| crystal | space group | system | theory | remark | result |
|---|---|---|---|---|---|
| the reaction cyclo[CH(O)CHCHCHCH]* + O* → cyclo[CCHCH(O)CHCH]* + OH* on Ir(211) | - | - | harmonic transition-state theory on rev-vdW-DF2 | this method missed its lab check on barriers; a much lower path may exist | log10 of the forward rate coefficient in s⁻¹ per surface site at 200 °C, for unit coverages of the reactants -7.8; log10 of the forward rate coefficient in s⁻¹ per surface site at 300 °C, for unit coverages of the reactants -4.2; log10 of the forward rate coefficient in s⁻¹ per surface site at 400 °C, for unit coverages of the reactants -1.6; log10(k_rev/s⁻¹) at 300 °C, per site at unit coverages 1.3 |
| gas-phase DI channel e⁻ + SiOI2 → 2e⁻ + SiOI⁺ + I | - | - | B2GP-PLYP-D3(BJ)//ωB97X-D3(BJ) | not checked against measurements | 0 K thermochemical threshold energy 11.34 eV |
| monoclinic P21/c Hf0.5Zr0.5O2 doped with 6.25% Ge on the cation sites | - | Hf15Zr15Ge2O64 SQS supercell, one configuration, matched to the polar phase's (001) plane at -1% biaxial strain, own lowest-energy orientation | PBEsol | not checked against measurements | ⟨ε^S⟩, static relative permittivity 19.3; static κ normal to the film at fixed strain, long axis out-of-plane, 2-fold axis in-plane 16.2; average ion-clamped dielectric constant ε∞ 5.15; smallest principal value of εr^S (static) 16.1; intermediate principal clamped static permittivity ε^S 20.6; largest principal static dielectric constant at fixed strain 21.2 |
| reaction Ta(N(CH3)2)2(NH)* + H* → Ta(N(CH3)2)(NH)* + HN(CH3)2* on N-terminated ε-TaN(10-11) | - | - | optB88-vdW//rev-vdW-DF2 | the same calculation in rev-vdW-DF2 missed its lab check; the saddle is only one stage's, and another may be higher; DFT didn't follow the whole path | Ea relative to separately adsorbed reactants 2.47 eV |
| electron-impact polar dissociation of In(NH3) gas to In⁻ + NH3⁺ | - | - | CCSD(T)//ωB97X-D3(BJ) | not checked against measurements; an atom's spin-orbit lowering may be too small | 0 K thermochemical threshold energy 10.07 eV |
| 4H-SiC(0001), with one OH on each top Si atom | - | reaction O-H* + MoO2Cl2 → O-MoO2Cl* + HCl (first ligand exchange), 0.98 nm² supercell | r²SCAN+rVV10 | on the hexagonally stacked one of this polytype's two terraces | Bader charge of the reacting Mo atom at the transition state 2.62 e; Bader charge of the reacting Cl atom at the transition state -0.60 e |
| gas-phase dissociative electron attachment e⁻ + phenol → OPh + H⁻ | - | - | ωB97M-V//ωB97X-D3(BJ) | not checked against measurements | 0 K thermochemical threshold energy 2.90 eV |
| the gas-phase ion-pair formation e⁻ + YCl2(OEt) → YCl(OEt)⁺ + Cl⁻ + e⁻ | - | - | ωB97M-V//ωB97X-D3(BJ) | not checked against measurements | 0 K thermochemical threshold energy 7.66 eV |
| Mo(110) surface with a 1/2 ML (2×1) oxygen overlayer in threefold sites | - | surface Mo atom (bonded to O and 10 Mo, and to F of the adsorbate; 1.2 Å below the adsorbate-free surface's top heavy atom; one of 2 alike) beside reacted SiF4 (split into F3Si (on O) and F (on Mo)), adsorbed at a surface density of 0.89 × 10¹⁴ per cm² | PBEsol ΔSCF on r²SCAN+rVV10 geometries | its lab check passed, but had no case like this; other products may be lower | Mo 3d5/2 XPS peak position on a Fermi-referenced binding-energy scale calibrated with one measured line 228.05 eV; ΔEB(Mo 3d5/2) relative to the substrate line 0.15 eV |
| o-hafnium oxide | Pca21 | Hf-site Ag | r²SCAN with HSE06 band edges | less sure for a partly filled d or f shell; the carriers may be the host's own; a charge may not be stable; the host's gap may be too narrow | trap level Et − Ev (+1/0) 0.72 eV; trap depth Ec − Et (+1/0) 5.37 eV |
| single cobalt adatom on one pseudomorphic layer of Co on Cu(111) | - | - | PBEsol | the same calculation in r2SCAN+rVV10 missed its lab check on metal adatoms; the added element's arrangement is assumed | adatom adsorption energy E_ads (gas-phase atom as zero, negative if bound) -5.055 eV |
| scission of the Si–N bond in a corner SiF-NH moiety of the Si4(NH)6 cage, a molecular model of silicon nitride with H substituents at the remaining corners, by HF in an aqueous medium | - | with 3 extra explicit water molecules and 1 M etchant, via an associative route | PBE0-D3(BJ)/SMD//B3LYP-D4 | this method missed its lab check; ωB97M-V's Si-N barriers are far below those from measured etch rates | activation free energy at 25 °C (largest rise from the reactants or any earlier minimum) 36.5 kJ mol⁻¹; lg(k/s⁻¹) per bond from Eyring theory at 25 °C and c(etchant) = 1 mol/L 6.4 |
| gas-phase reaction W(CO)5(PEt3) → W(CO)5 + PEt3 | - | - | a collision-limit estimate on PBE0-D3(BJ) | not checked against measurements | log10 of an upper bound on the high-pressure rate constant in s⁻¹ at 200 °C -6.7; log10 of an upper bound on the high-pressure rate constant in s⁻¹ at 300 °C -2.0; log10 of an upper bound on the high-pressure rate constant in s⁻¹ at 400 °C 1.2 |
| low-density a-InGaZnO4 (ρ = 4.75 g/cm³) | - | O atom (bonded to 1 In, 1 Ga and 1 Zn at 1.81 to 2.15 Å), quenched structure 7, no defects | HSE06 on r²SCAN geometries | such values missed their lab check; a learned potential made the glass | ¹⁷O QCC (C_Q) 5.29 MHz |
| N2O adsorbed on bare Pt(111) | - | coverage 0.94 per nm², intact | r²SCAN+rVV10 | this method missed its lab check; at best metastable, as a reacted form is lower in r2SCAN+rVV10 | adsorption energy (negative if bound) -0.29 eV |
| neutral Be atom interacting with a neutral Br atom in vacuum | - | lowest-lying state found, central collision (b = 0), energy in the centre-of-mass frame | scalar-relativistic Hartree-Fock | not checked against measurements | closest-approach distance at 1 eV 1.473 Å; closest-approach distance at 3 eV 1.400 Å; closest-approach distance at 10 eV 1.245 Å; closest-approach distance at 30 eV 1.031 Å; closest-approach distance at 100 eV 0.743 Å; closest-approach distance at 300 eV 0.521 Å |
| titanium trialuminide | I4/mmm | Mg diffusion by exchange with a vacancy, occupying the Al lattice site, associated with a missing Al atom | r2SCAN | not checked against measurements; an upper bound; activation energies built on it missed their lab check | barrier to migration parallel to the (001) plane 1.40 eV; upper bound on the migration barrier for three-dimensional diffusion 1.88 eV; peak energy of the highest impurity–vacancy exchange step, measured from the most strongly bound impurity–vacancy pair 1.07 eV |
| amorphous ternary oxide containing gallium and zinc in a mole ratio of 1 to 2 | - | O atom (bonded to 2 Ga and 2 Zn; 3.14 Å from the defect) at an O vacancy (charge 0; the missing O was bonded to 2 Ga and 1 Zn; nearest metals Ga at 1.5 Å, Ga at 1.6 Å, Zn at 2.0 Å, Zn at 2.7 Å and Zn at 3.6 Å) | HSE06 on r²SCAN geometries | such values missed their lab check; a learned potential made the glass; the sign means little, as η is near 1 | ¹⁷O QCC (C_Q) -1.65 MHz |
| an isolated pair of neutral Zn and Pt atoms | - | lowest electronic state found, head-on collision, by centre-of-mass energy | scalar-relativistic PBE0 | not checked against measurements; lacks spin-orbit coupling, which matters here | closest-approach distance at 1 eV 1.855 Å; closest-approach distance at 3 eV 1.759 Å; closest-approach distance at 10 eV 1.587 Å; closest-approach distance at 30 eV 1.379 Å; closest-approach distance at 100 eV 1.121 Å |
| a-In–Ga–Zn–O with cation ratio In:Ga:Zn = 2:3:1 | - | O atom (neighbours Ga at 1.82 Å (which has 4 O), In at 2.10 Å (6 O), In at 2.17 Å (3 O); 2.78 Å from the defect) at an O vacancy holding one H (charge 0; as H on metal; the missing O was bonded to 2 Ga and 1 Zn; nearest metals Zn at 2.1 Å, In at 2.1 Å, In at 2.5 Å, Ga at 3.2 Å and Ga at 3.6 Å) | HSE06 on r²SCAN geometries | not checked against measurements; a learned potential made the glass; this form is never the stable one in HSE06 | contact hyperfine parameter for O-17 -67.1 MHz; ¹⁷O hyperfine tensor eigenvalue closest to zero -56.9 MHz; ¹⁷O hyperfine tensor eigenvalue of second-largest magnitude -57.2 MHz; principal ¹⁷O HFCC (largest in magnitude) -87.2 MHz |
| gaseous Cu(OH)⁻ | - | doublet, anion of: hydroxocopper | ωB97X-D3(BJ) | - | distance between Cu and O 1.879 Å |
| loss of one H atom from adsorbed CH3N(CH3)CH2CH2NCH3 to the Ni/Si-terminated NiSi(111) surface, leaving CH3NCH2CHN(CH3)CH3* and H* | - | - | optB88-vdW//rev-vdW-DF2 | the same calculation in rev-vdW-DF2 missed its lab check | forward barrier Ea,fwd, referenced to the adsorbed reactant 1.39 eV |
| HfZrO4 | Pc | Si on Hf's site next to interstitial O, polar orthorhombic phase, Hf and Zr in alternate (001) planes, charge -2, on the O site with 2 Hf at 2.04 to 2.13 Å and 1 Zr at 2.17 Å and the O site with 2 Zr at 2.03 to 2.16 Å and 1 Hf at 2.13 Å, atom: O with 1 Si at 1.66 Å, 1 Hf at 2.18 Å and 1 Zr at 2.24 Å, part of the defect | HSE06 ΔSCF on r²SCAN geometries | such values missed their lab check | O 1s core-level shift with respect to the site-averaged pristine bulk value -0.18 eV |
| baddeleyite (zirconia) | - | O-site N, most stable geometry for each charge state | r2SCAN | the supercell may bias an open shell's anisotropy; not checked against measurements | minimum principal component of the elastic dipole tensor, charge state +2, Fermi level at the valence band maximum (positive for expansion) 0.6 eV; intermediate principal component of the defect elastic dipole in charge state +2, Fermi energy at the valence-band maximum, positive for a defect that expands the host 4.4 eV; largest principal value of the elastic dipole tensor in charge state +2 with the Fermi level at the VBM (positive for lattice expansion) 9.2 eV |
| (10-10) face of AlN with all outermost Al singly NH2-terminated and all outermost N singly H-terminated | - | reaction N-AlEt2* + H → N-AlEt(CH2CH2)* + H2 (hydrogen abstraction by a radical; following N-H* + AlEt3 → N-AlEt2* + C2H6; the grafted Al is bonded to one N and one NH2 of the surface), cell area 0.93 nm² | r²SCAN+rVV10 | - | calculated pre-reaction bandgap of the thin slab with surface states included 4.18 eV; calculated gap between the highest occupied and lowest unoccupied levels of the thin slab at the transition state (surface states included) 2.25 eV; calculated post-reaction bandgap of the thin slab with surface states included and any volatile product desorbed 2.41 eV |
| a regular Si-Si bond near the interface of SiO2 on Si0.75Ge0.25(001) strained to Si | - | 1.6 Å into the Si0.75Ge0.25 from interface 1, total charge 0, reaction: Si-Si + HF → Si-F + H-Si | HSE06 | one path at one site in one model; the products have a lower arrangement; not checked against measurements | activation energy of the reverse reaction 1.68 eV; energy of the final state relative to the initial state 0.46 eV |
| the gas-phase reaction Si(NMe2)4 → Si(NMe2)3 + NMe2 | - | - | CCSD(T)//PBE0-D3(BJ) | not checked against measurements | bond dissociation enthalpy, ΔH_298 417.8 kJ mol⁻¹ |
| Zn and Zr co-doped wurtzite AlN (8.33% and 8.33% of cation sites, respectively) | - | (0001)-oriented film at 0% biaxial strain, single Al40Zn4Zr4N48 special quasirandom structure | r²SCAN+rVV10 | this method missed its lab check | k_t² 8.5 % |
| the reaction WO(OH)Cl2* → WO2Cl2* + H* on W(110) | - | - | RPBE//rev-vdW-DF2 | this method puts whole depositions too far uphill; a pose with a barely broken bond is lower | energy of reaction with all species adsorbed separately -0.47 eV |
| gas-phase dissociation Si(O)Me → SiMe + O | - | - | CCSD(T)//ωB97X-D3(BJ) | not checked against measurements | ΔE_diss(0 K) 6.07 eV |
| unimolecular decomposition of SrI2(g) to SrI(g) and I(g) | - | - | PBE0-D3(BJ)//ωB97X-D3(BJ) | not checked against measurements | ΔE_diss(0 K) 3.62 eV |
| intermediate in the aqueous oxidation of the Si-H bond of Si(SiH3)F2-H (a cluster model of silicon) by peracetic acid | - | 3 further explicit waters, etchant at 1 mol/L, multistep oxidation; at this point: adduct | ωB97M-V/SMD//B3LYP-D4 | - | Si-H Wiberg bond order (bond to the leaving group) 0.84; central Si atomic charge (IAO) 1.31 e; leaving-hydrogen IAO charge -0.21 e; Si-O Wiberg bond order (new bond) 0.43 |